DFT results

Ni4Co (I4/m); r²SCAN; magnetization M 0.96 μB/atom
Sn3Co4Sb6S3 (R-3); HSE; calculated minimum direct energy gap 0.73 eV
Pb3Te2Se (P-3m1); r2SCAN+rVV10; ΔE_f -0.54 eV per atom
CuK3O3 (P42/mnm); r2SCAN+U; average volume per atom 17.4 Å³ per atom
CuNaSb2 (Pna21), temperature: 300; derived from AMSET without the carriers' screening of phonons (r2SCAN's bands fitted to HSE06's, with spin-orbit coupling), and from the phonons' Boltzmann equation (r2SCAN); peak n-type ZT at 900 K with the lattice thermal conductivity scaled from 300 K 3.19
RhRbTe2 (P-3m1); a thermal average over PBEsol's bands (fitted to HSE06's, with spin-orbit coupling); conduction-band conductivity mass m*_σ based on HSE06 band energies 0.305 m0
TiNb2O3 (P4/mmm); Meep, on r2SCAN+U; WGP ER (λ = 365 nm) 21.3 dB; wire-grid transmittance T at λ = 365 nm 64 %
BeScAlSnO6 (Pna21); r²SCAN; ΔE_f -2.84 eV per atom